{"compound": "OH-terminated amorphous SiO₂ (4.1 OH nm⁻²)", "system": "reaction [C4H9O3P]H* + HfCl4 → [C4H9O3P]HfCl3* + HCl at a full inhibitor layer of butylphosphonic acid (bound by BuPO3H2 + OH* → PC4H10O3* + H2O; 3.4 per nm²), less one molecule per cell,, 1.45 nm² supercell, gas pressure 10 Pa", "method": "transition-state theory on r²SCAN+rVV10", "remark": "not checked against measurements; from a constrained structure, not a true saddle; one patch of a glass that a learned potential made; the constraint may raise the top; the products lie above the transition state; the slab has a lower form; with estimated vibrations", "kB T² d ln k/dT for the reaction from the adsorbed state at 250 °C [eV]": 0.55, "log10 of the frequency factor for reaction of the adsorbed molecule in s⁻¹ at 250 °C": 13.1, "log10(k/s⁻¹) from the adsorbed state at 250 °C": 7.8, "log10 of the reactive sticking coefficient at 250 °C": 0.0}